Computed values

When a monoclinic BiSbTe3(10-1) slab in P21/m, #11 (Te termination above Te and Sb, from the bulk band edges) is calculated with DFT-HSE06, the ionisation energy is 5.13 eV. When a disordered solid solution of Zn0.875Pt0.125O in P63mc, #186 is calculated with DFT-r2SCAN (remark: The cell didn't keep the structure that is given, since its atoms moved up to 1.1 Å from their sites, so its values are those of a distorted form), the enthalpy of mixing is 42.2 meV per atom, the symmetric Margules parameter W is 0.771 eV per shared site, the net spin magnetic moment per atom is 0.03 Bohr magnetons per atom, the ρ is 6.74 g/cm3 and the departure of the cell volume from Vegard's law (positive if larger) is 0.8 %. We ran DFT-HSE06 on O on N's site in YWN3 in P21/m (site 2e at 0.07 0.25 0.65) (remark: further charges may be stable) and found that its (+1/0) thermodynamic transition level above the valence band edge is 2.21 eV and its (+1/0) thermodynamic transition level below the conduction band edge is 0.18 eV. When a trigonal SrMnSeO6(11-20) slab in P312, #149 (O termination above O and O) is calculated with r2SCAN+U, the E_surf is 1.04 J/m^2. When O vacancy in BaLa2Sc2O7 in P42/mnm (site 8j at 0.3 0.3 0.29, in the growth that favours it most) is calculated with r2SCAN with HSE06 band edges (remark: further charges may be stable), the formation energy at the VBM for charge state +2 is -6.68 eV, the formation energy at the VBM for charge state +1 is -3.47 eV and the formation energy at the VBM for charge state 0 is 0.67 eV. We ran r2SCAN+rVV10 with HSE06 band edges on a S vacancy defect in orthorhombic Ag2SnSe2S in Cmc21, #36 and found that its N_unpaired (q = 0) is 0.00 and its N_unpaired (q = -1) is 1. We ran r2SCAN+U on a monoclinic MnNbO4(100) slab in C2/m, #12 (O termination above Nb) and found that its displacement of surface oxygen atoms away from the middle of the slab is 1.01 Å. We ran r2SCAN+rVV10 on a monoclinic Ta5S8(711) slab in C2/m, #12 (4 S termination above 5 Ta) and found that its E_surf is 1.10 J/m^2. We ran r2SCAN with HSE06 band edges on a substitutional Bi impurity in diamond cubic silicon (remark: further charges may be stable) and found that its (+1/0) thermodynamic transition level above the valence band edge is 1.12 eV and its (+1/0) thermodynamic transition level below the conduction band edge is 0.03 eV. As measured, Si (Fd-3m) has a defect level below the conduction band of 0.0706 eV (for Bi, donor). As measured, Si (diamond, Fd-3m) has a defect level below the conduction band of 0.069 eV (for Bi, 300 K, donor). When Ge on As's site in BaGa2As2 in P21/c (site 4e at 0.24 0.68 0.05, in the growth that favours it most) is calculated with r2SCAN+rVV10 with HSE06 band edges, the formation energy at the VBM for charge state 0 is 0.94 eV and the formation energy at the VBM for charge state -1 is 1.18 eV. We ran r2SCAN with HSE06 band edges on a substitutional Co impurity at the Cu site in tetragonal CuAl3P2Se2 in P-4m2, #115 (at the allowed chemical potentials that minimize its formation energy) (remark: further charges may be stable) and found that its defect formation energy at mid-gap is 1.18 eV. We ran DD-RSH-CAM on a substitutional Br impurity at the Se site in orthorhombic RbAgSe4 in P212121, #19 (4a (0.19, 0.86, 0.1)) and found that its (+1/0) thermodynamic transition level above the valence band edge is 0.75 eV, its (+1/0) thermodynamic transition level below the conduction band edge is 1.55 eV, its (0/-1) thermodynamic transition level above the valence band edge is 1.17 eV and its (0/-1) thermodynamic transition level below the conduction band edge is 1.13 eV. We ran r2SCAN on a learned potential's paths on Al migration by the interstitial mechanism in V2AlC MAX phase in P63/mmc (path: the easiest) and found that its barrier height for migration is 0.26 eV. When the C-O pair (C_N–O_i) in beta-silicon nitride is calculated with DFT-HSE06 (remark: the host may rearrange around C_N–O_i(-3)), the net magnetic moment of the defect with charge -3 is 0 μ_B. We ran r2SCAN+rVV10 on a rhombohedral KPrS2(0001) slab in R-3m, #166 (half a layer of K termination above S) and found that its isotropic part of the surface stress tensor (positive for tension) is -0.3 N/m. When the (100) surface of Cd2SnAs4 in Pnma (ending in As over Cd2SnAs) is calculated with r2SCAN+rVV10, the isotropic part of the surface stress tensor (positive for tension) is 0.5 N/m.